{"formula": "NF₃ on clean α-Al₂O₃(0001)", "case": "coverage 0.73 per nm², reacted: split into NO (with O from the surface, unbound) and 3 × F (on Al), 3 F-N bonds opened", "xc": "ωB97M-V//r2SCAN+rVV10", "remark": "not checked against measurements; other products may be lower", "ΔE_ads, reactive, from the gas phase (exothermic < 0) [eV]": -6.51}